compound, system, theory, remark, single-step enthalpy of the transition state relative to separated reactants at 298 K [kJ/mol]
gas-phase reaction SiH3(NiPr2) + NH3 → SiH2(NH2)(NiPr2) + H2, -, r2SCAN-D4//PBE0-D3(BJ), not checked against measurements; the barrier from the reactants' complex may be much higher, 135.7
gas-phase reaction Rh(thd)3 + NH3 → Rh(NH2)(thd)2 + Hthd, "thd: 2,2,6,6-tetramethyl-3,5-heptanedionato", ωB97M(2)//PBE0-D3(BJ), not checked against measurements; the saddle lies below the separated products; a lower saddle may have been missed; the barrier from the reactants' complex may be much higher, 121.3